{"formula": "a-InGaZnO4 (low density, 5.53 g/cc)", "case": "Ga atom (bonded to 4 O; 3.66 Å from the defect) (the higher in coupling of 2 such) at an O vacancy holding one H (charge +1; as H on metal; the missing O was bonded to 3 Ga and 1 Zn; nearest metals Ga at 2.1 Å, Zn at 2.2 Å, Ga at 2.4 Å, Ga at 2.5 Å and Ga at 3.1 Å)", "xc": "r²SCAN", "remark": "such values missed their lab check; a learned potential made the glass; the structure isn't a minimum in HSE06", "⁷¹Ga NMR quadrupolar coupling parameter C_Q [MHz]": -16.8, "electric-field-gradient (EFG) asymmetry η": 0.65}
{"formula": "Dy-doped zinc-blende GaN (16.7% of cations replaced)", "case": "stress-free, one quasi-random Ga40Dy8N48 cell", "xc": "HSE06 on r2SCAN+rVV10 geometries", "remark": "not checked against measurements; 4f levels left out", "valence-band maximum relative to that of the wurtzite phase, aligned at the anions [eV]": -0.04, "E_CBM − E_CBM(wurtzite), aligned at the anions [eV]": -0.13}
{"formula": "β-Ga2O3", "sg": "C2/m", "case": "Sb on Ga's site, octahedral Ga site, charge +2", "xc": "GGA-PBEsol", "Sb–O distance to the 3 nearest O neighbors [angstrom]": 1.98, "Sb–O bond-stretching stiffness for each of the 3 O atoms closest to Sb [eV/Å²]": 12.9, "Sb–O distance (4th nearest O atom) [angstrom]": 2.01, "spring constant along the line from antimony to the 4th closest oxygen atom [eV/Å²]": 10.3, "Sb–O distance (5th to 6th nearest O atoms) [angstrom]": 2.03, "bond-stretching force constant k between Sb and its 5th through 6th closest O atoms [eV/Å²]": 8.3}
{"formula": "O_i defect in amorphous In-Ga-Zn oxide, cation ratio In:Ga:Zn = 1:2:1", "case": "at a site where it rests at charge 0 as a peroxide ion, with O bonded to Ga at 1.87 Å, Zn at 2.22 Å, and O bonded to Zn at 1.96 Å, In at 2.15 Å, Fermi level at the conduction band minimum, against ½O2", "xc": "r²SCAN", "remark": "a learned potential made the glass; not checked against measurements, and a related check on crystals missed; a single hole may be bound too weakly; one site in one model", "ΔE_f (charge -1) [eV]": 0.52}
{"formula": "α-quartz SiO2", "sg": "P3_221, No. 154", "case": "interstitial H complexed with a substitutional Ga impurity at the Si site, charge -1, spin 1/2, about C1 symmetry, nucleus: O with 1 Si at 1.59 Å, 1 H at 1.66 Å and 1 Ga at 1.93 Å, 1.93 Å from the atom with the most spin", "xc": "r2SCAN on HSE06 geometries", "remark": "this charge is never the stable one; the sign means little, as η is near 1", "nuclear quadrupole coupling constant of ¹⁷O [MHz]": 3.36}
{"formula": "La3Pd4Ge4", "sg": "Immm", "case": "r2SCAN structure, axes a < b < c", "xc": "r2SCAN + Boltzmann transport with a constant mean free path", "remark": "this method missed its lab check; so anisotropic that a polycrystal's value can lie far from the mean", "ordinary Hall effect (OHE) coefficient in a weak a-axis magnetic field at 295 K (negative for electrons) [×10⁻¹⁰ m³/C]": 3.55, "low-field ordinary Hall constant at 295 K for a field applied along the b direction (positive if hole-like) [×10⁻¹⁰ m³/C]": 3.13, "low-field ordinary R_H (295 K, H ∥ c) [×10⁻¹⁰ m³/C]": -0.509, "orientation-averaged normal Hall coefficient at 295 K (low field, negative for n-type conduction) [×10⁻¹⁰ m³/C]": 2.06}
{"formula": "SiF2N(CH3)2* → N(CH3)2* + SiF2* on Si-terminated RhSi(011) (MnP-type, b < a < c)", "xc": "harmonic transition-state theory on r2SCAN+rVV10//rev-vdW-DF2", "remark": "the same calculation in rev-vdW-DF2 missed its lab check on barriers", "log10(k_f/s⁻¹) at 200 °C": 6.9, "log10(k_f/s⁻¹) at 300 °C": 8.0, "log10(k_f/s⁻¹) at 400 °C": 8.8, "log10 k_b (s⁻¹ per site, unit coverages) at 300 °C": 10.8}
{"formula": "H/Si(110) (H-capped everywhere but the reacting site)", "case": "band of the antisymmetric Ge-H stretch of GeH3 bonded to Si (one mode per cell) at the reacting site after the step GeH4(g) → GeH3* + H* (at two bonded surface atoms (bare Si and bare Si)), 1.3 nm² cell", "xc": "rev-vdW-DF2", "remark": "the product may have lower forms", "harmonic frequency [cm⁻¹]": 2051}
{"formula": "the aqueous cleavage of the Si-Si bond of Si(SiH3)(OH)2-SiH3 (a cluster model of silicon) by water (helped by F⁻)", "case": "3 further explicit waters, etchant at 1 mol/L, associative path", "xc": "r2SCAN-D4/SMD//B3LYP-D4", "remark": "this method missed its lab check", "Gibbs free energy of the reactant complex relative to the separated reactants at 25 °C [kJ mol⁻¹]": 2.2, "activation free energy ΔG‡ from the isolated reactants to TS1 at 25 °C (H transfer with formation of the Si-O bond) [kJ mol⁻¹]": 68.0, "ΔG for forming the first intermediate, an adduct, from the separate reactants at 25 °C [kJ mol⁻¹]": 58.8, "ΔG(separated reactants → TS2) for Si–Si bond cleavage at 25 °C [kJ mol⁻¹]": 63.8, "second-intermediate free energy referenced to the free reactants (bond broken, entering group bonded to the centre, 25 °C) [kJ mol⁻¹]": 30.4, "ΔG(separated reactants → TS3) at 25 °C with 2 H transfers in TS3 [kJ mol⁻¹]": 23.3}
{"formula": "gas-phase dissociative ionization e⁻ + BCl(OMe) → BCl + OCH3⁺ (rearranged) + 2 e⁻", "xc": "r2SCAN-D4//ωB97X-D3(BJ)", "remark": "not checked against measurements", "0 K thermochemical limit for the reaction [eV]": 11.76}
{"formula": "As1 Ga1", "sg": "F-43m, No. 216", "case": "interstitial H at the As core of the 30° Shockley partial, Burgers vector 1/6⟨112⟩, line along ⟨110⟩, glide plane (111), core structure: glide set, with its core atoms paired along the line, one defect per 16.0 Å of line", "xc": "HSE06 on r2SCAN geometries", "remark": "not checked against measurements", "lowest-formation-energy charge state in the dislocation core, E_F at midgap [e]": -1, "equilibrium charge state q in the bulk for E_F = E_VBM + E_g/2 [e]": 1, "(+1/-1) transition level above the bulk valence band maximum for the defect in bulk material [eV]": 0.91}
{"formula": "the aqueous conversion of [Sc(H2O)7]³⁺ (capped octahedral, singlet) to [Sc(H2O)8]³⁺ (square antiprismatic, singlet)", "case": "balanced by liquid water", "xc": "r2SCAN-D4/SMD//B3LYP-D4 with no outer waters", "remark": "not checked against measurements", "standard Gibbs energy change at 25 °C [kJ mol⁻¹]": 4.6}
{"formula": "wurtzite AlN", "sg": "P63mc", "case": "interstitial C, charge -2, atom: Al with 1 C at 1.80 Å and 3 N at 1.89 to 1.92 Å, 1.8 Å from the defect", "xc": "r²SCAN", "ground-state q_Bader(Al) [e]": 2.35, "Al Bader charge variation ΔQ with respect to the perfect lattice [e]": -0.05}
{"formula": "C1 W1", "sg": "P-6m2, No. 187", "case": "free-standing 1.33 nm diameter [0001] nanowire, 38 atoms per repeat, as W19C19", "xc": "RPBE on rescaled r2SCAN geometries", "remark": "partly reconstructed from the ideal cut; functionals differ widely on its moments", "maximum magnetic moment per atomic site [μ_B]": 0.00}
{"formula": "Ru(CH3NC(CH3)NCH2) adsorbed on Ru/Si-terminated CsCl-type RuSi(110)", "xc": "rev-vdW-DF2", "r(C–C) within the adsorbate [angstrom]": 1.51}
{"formula": "gaseous AlCl2(NCO)", "xc": "PBE0-D3(BJ)", "interatomic distance between the central aluminum atom and the chlorine atom of the ligand [angstrom]": 2.067, "interatomic distance between the central aluminum atom and the nitrogen atom of the ligand [angstrom]": 1.741, "IAO atomic charge at the Al center [e]": 1.18, "atoms-in-molecules (AIM) charge of the central Al atom [e]": 2.45}
{"formula": "θ-Al2O3", "sg": "C2/m", "case": "vacancy of Al next to a vacancy of O, charge +1, spin 1, on the Al site with 4 O at a mean 1.77 Å and the O site with 3 Al at a mean 1.83 Å, about C1 symmetry, nucleus: Al with 6 O at 1.82 to 1.95 Å, part of the defect, 3.57 Å from the atom with the most spin", "xc": "DD-PBE0 on HSE06 geometries", "remark": "the isotropic part lacks core polarization", "²⁷Al isotropic hyperfine coupling constant [MHz]": -13.8, "axial part b of the aluminum-27 hyperfine interaction (A∥ = A_iso + 2b) [MHz]": 0.41}
{"formula": "amorphous oxide of In and Ga in the atomic ratio 1:5", "case": "H atom (neighbours Ga at 2.07 Å (which has 5 O), Ga at 2.07 Å (4 O); nearest O at 2.23 and 2.26 Å) with the most spin in its sphere at interstitial H (charge 0; as H on metal; nearest metals Ga at 2.1 Å, Ga at 2.1 Å, Ga at 2.6 Å, Ga at 3.0 Å and Ga at 3.1 Å)", "xc": "HSE06 on r2SCAN geometries", "remark": "a learned potential made the glass; this form is never the stable one in HSE06", "isotropic hyperfine coupling a_iso(¹H) [MHz]": 1214, "¹H A-tensor principal value (smallest by absolute value) [MHz]": 1208, "principal value of A(¹H) with the second-largest magnitude [MHz]": 1215, "principal value of A(¹H) with the largest magnitude [MHz]": 1220}
{"formula": "Ga1 N1", "sg": "P6_3mc, No. 186", "case": "N vacancy at the threading mixed (a+c) dislocation, Burgers vector 1/3⟨11-23⟩, line along [0001], glide plane (1-100), lowest core structure found, one defect per 10.4 Å of line", "xc": "r²SCAN", "lowest-energy site to core center distance (q = +1) [angstrom]": 2.1, "excess Voronoi volume, in the undecorated dislocation core, of the lowest-energy site for defect charge +1 [%]": 2.7}
{"formula": "Ir(CH2CHCH2)2(CH2CHCH) on Ir(111)", "xc": "rev-vdW-DF2", "remark": "this method missed its lab check", "formation energy relative to Ir(s), CH4(g) and H2(g) [eV]": 7.14}
{"formula": "amorphous oxide with a metal composition of In:Ga:Zn = 1:1:2", "case": "In atom (neighbours O at 2.07, 2.13, 2.14, 2.18 and 2.21 Å; nearest metal In at 3.05 Å; 4.52 Å from the defect) at an O vacancy (charge +1; the missing O was bonded to 2 In and 2 Zn; nearest metals Zn at 2.0 Å, In at 2.1 Å, In at 2.3 Å, Zn at 2.4 Å and In at 3.2 Å)", "xc": "LAK on r2SCAN geometries", "remark": "a learned potential made the glass; this form is never the stable one in HSE06", "s-orbital spin population in the atom's PAW sphere [electrons]": 0.003, "spin-up minus spin-down p occupancy of the atom's PAW sphere [electrons]": 0.001, "d contribution to the atomic spin moment inside the PAW sphere [electrons]": 0.000}
{"formula": "x = 1.5 composition of a-SiOₓ modeled by Si44O66", "case": "reaction Si-O + HF → Si-F + H-O of one molecule with one Si-O bond, at one 1.64 Å bond picked as typical, with the attacked Si bonded to 4 O, and the leaving O to 2 Si at an angle of 124° to the bond, at the transition state", "xc": "r2SCAN+rVV10", "remark": "the glass is a bond-switching model; the highest of 2 saddles", "net Bader charge of the silicon atom under attack [e]": 3.26, "atoms-in-molecules (AIM) net charge of the leaving oxygen [e]": -1.57, "AIM charge on the fluorine atom from the reactant molecule [e]": -0.80, "partial charge (Bader) on the transferred H [e]": 0.69}
{"formula": "hydroxylated monoclinic ZrO2(-111), with 4.5 bridging OH per nm²", "case": "reaction MoCp2H2 → MoH(C5H5)2* + H* (MoCp2H2 = bis(cyclopentadienyl)dihydridomolybdenum), 1.33 nm² cell", "xc": "optB88-vdW//r2SCAN+rVV10", "remark": "not checked against measurements", "ΔE_r for forming the adsorbed products from the non-interacting reactants, with the surface annealed [eV]": -0.20}
{"formula": "single Pd atom on freestanding pristine monolayer GaS", "xc": "HSE06+rVV10 on r2SCAN+rVV10 geometries", "remark": "not checked against measurements", "activation energy for penetration of the sheet from its lowest-energy site [eV]": 1.55}